Q: What does PBEsol give for Ga2AlP3 (Cmc21, orthorhombic)?
A: The mean electronic relative permittivity is 9.720 and the long-wavelength refractive index (mean over directions) is 3.118.

Task: estimate the r²SCAN result for KNa2H3F6 (C2/m, monoclinic).
Answer: mean electronic relative permittivity 1.702 and long-wavelength refractive index (mean over directions) 1.305

Task: estimate the HLE16 result for Rb3Ag3Sb2 (R-3m, rhombohedral).
Answer: mean electronic relative permittivity 5.413 and long-wavelength refractive index (mean over directions) 2.327

Q: What does r²SCAN give for InBiV2O8 (I-4m2, tetragonal)?
A: The mean electronic relative permittivity is 5.093, the long-wavelength refractive index (mean over directions) is 2.257 and the birefringence (extraordinary less ordinary index) is 0.223.

Q: What does PBEsol give for CsK2Rb2F5 (C2/m, monoclinic)?
A: The mean electronic relative permittivity is 2.175 and the long-wavelength refractive index (mean over directions) is 1.475.

Q: What does r2SCAN+D3(BJ)-ATM give for ZnGa4P4S (R3m) (+1.5% biaxial strain in the (11-20) plane)?
A: The mean electronic relative permittivity is 8.635 and the long-wavelength refractive index (mean over directions) is 2.939.

Q: What does PBEsol give for pyrochlore Sc2Si2O7 (-3% biaxial strain in the (111) plane)?
A: The mean electronic relative permittivity is 4.423, the long-wavelength refractive index (mean over directions) is 2.103 and the birefringence (extraordinary less ordinary index) is 0.010.
In the lab, unstrained Sc2Si2O7 (C2/m) shows a refractive index of 1.785 (at 589 nm, middle principal value).

Q: What does r2SCAN+D3(BJ) give for Rb2HfIBr5 (I4mm)?
A: The mean electronic relative permittivity is 3.373, the long-wavelength refractive index (mean over directions) is 1.837 and the birefringence (extraordinary less ordinary index) is 0.036.

Q: What does PBEsol give for CsAuO2 (C2/m, monoclinic) (remark: doubtful)?
A: The mean electronic relative permittivity is 4.604 and the long-wavelength refractive index (mean over directions) is 2.146.

Q: What does r2SCAN+D4 give for MgCd3S3Se (P3m1, trigonal) (-1.2% biaxial strain in the (0001) plane)?
A: The mean electronic relative permittivity is 5.147 and the long-wavelength refractive index (mean over directions) is 2.269.

Q: What does PBEsol give for Ra2AsPH2 (Pm, monoclinic) (remark: doubtful)?
A: The mean electronic relative permittivity is 7.362 and the long-wavelength refractive index (mean over directions) is 2.713.

Q: What does r²SCAN give for PbCd4Se5 (Imm2, orthorhombic)?
A: The mean electronic relative permittivity is 6.592 and the long-wavelength refractive index (mean over directions) is 2.567.

Task: estimate the r²SCAN result for AgInSnO4 (I-4, tetragonal) (remark: doubtful).
Answer: mean electronic relative permittivity 4.169 and long-wavelength refractive index (mean over directions) 2.042

Q: What does EV93 give for CaLa2TiO6 (R3, rhombohedral) (on the lattice of CaLa2HfO6)?
A: The mean electronic relative permittivity is 4.694, the long-wavelength refractive index (mean over directions) is 2.167 and the birefringence (extraordinary less ordinary index) is -0.077.

Task: estimate the r²SCAN result for Sr2MgN6C6O6 (R-3, rhombohedral).
Answer: mean electronic relative permittivity 3.236, long-wavelength refractive index (mean over directions) 1.799 and birefringence (extraordinary less ordinary index) -0.305

Task: estimate the PBEsol result for Cd5SSe4 (I-4m2, tetragonal) (remark: doubtful).
Answer: mean electronic relative permittivity 7.843, mean lattice thermal conductivity at 300 K 7.122 W/(m K), lattice thermal conductivity across the c axis at 300 K 7.562 W/(m K), mean lattice thermal conductivity at 300 K with a single isotope of each element 7.296 W/(m K) and long-wavelength refractive index (mean over directions) 2.800

Q: What does PBEsol give for BeHgZn2S4 (R3m) (+1.5% uniaxial strain along [1-100], other dimensions held) (remark: doubtful)?
A: The mean electronic relative permittivity is 6.816 and the long-wavelength refractive index (mean over directions) is 2.611.

Q: What does r²SCAN give for CsAgZnTe2 (I-4m2, tetragonal) (remark: doubtful)?
A: The mean electronic relative permittivity is 6.500 and the long-wavelength refractive index (mean over directions) is 2.550.

Task: estimate the EV93 result for Zn4Se3Te (Cm, monoclinic).
Answer: mean electronic relative permittivity 6.656 and long-wavelength refractive index (mean over directions) 2.580

Q: What does r2SCAN+D3(BJ) give for Mg3Zn4S7 (R3m, rhombohedral)?
A: The mean electronic relative permittivity is 4.667, the long-wavelength refractive index (mean over directions) is 2.160 and the birefringence (extraordinary less ordinary index) is -0.037.

Q: What does r²SCAN give for HfSnO4 (I41/amd, tetragonal)?
A: The mean electronic relative permittivity is 4.430, the long-wavelength refractive index (mean over directions) is 2.105 and the birefringence (extraordinary less ordinary index) is 0.179.

Q: What does r2SCAN+D4 give for Ca3ZnO4 (Cmmm, orthorhombic)?
A: The mean electronic relative permittivity is 3.868 and the long-wavelength refractive index (mean over directions) is 1.967.

Task: estimate the PBEsol result for Pb3Mg3Se5Te (P3m1).
Answer: mean electronic relative permittivity 7.059 and long-wavelength refractive index (mean over directions) 2.657

Q: What does PBEsol give for Mg2ZnCdSe4 (Cm) (+3% biaxial strain in the (010) plane, other dimensions held) (remark: doubtful)?
A: The mean electronic relative permittivity is 6.059 and the long-wavelength refractive index (mean over directions) is 2.462.